DFT results

With r2SCAN+rVV10, we obtain for Fd-3m C(111) on R-3c InF3(0001) a shortest distance across the interface of 1.39 Å. With r2SCAN+rVV10, we obtain for a rhombohedral Y<sub>2</sub>C(10-14)/orthorhombic GeAsSe(001) stack a shortest distance across the interface of 2.74 Å and an interface dipole (ID) of -2.43 eV. Calculations on I41/amd Mo2N(001) on P-421m BaSe3(100) with r2SCAN+rVV10 yield a shortest distance across the interface of 2.61 Å and an interface dipole (ID) of -1.39 eV. Calculations on a Co2Si-type Ni<sub>2</sub>Ge(001)/orthorhombic ScAlN<sub>2</sub>(100) [wurtzite (11-20)] stack with r2SCAN+rVV10 yield a shortest distance across the interface of 1.80 Å and an interface dipole (ID) of 2.38 eV. With r2SCAN+rVV10, we obtain for P-3m1 Ta2C(01-11) on P-4m2 CdZnTe2(100) [zincblende (110)] a shortest distance across the interface of 2.55 Å and an interface dipole (ID) of 0.42 eV. Calculations on a tetragonal MoSi<sub>2</sub>(101)/cubic Cu<sub>3</sub>VS<sub>4</sub>(110) stack with r2SCAN+rVV10 yield a shortest distance across the interface of 2.23 Å and an interface dipole (ID) of 1.08 eV. With r2SCAN+rVV10, we obtain for a cubic Co<sub>2</sub>MnGa(110)/cubic GaP(110) stack a shortest distance across the interface of 2.15 Å and an interface dipole (ID) of 0.47 eV. Calculations on P63/m Ti3Se4(10-10) on P63mc AlN(11-20) with r2SCAN+rVV10 yield a shortest distance across the interface of 1.97 Å and an interface dipole (ID) of -0.09 eV.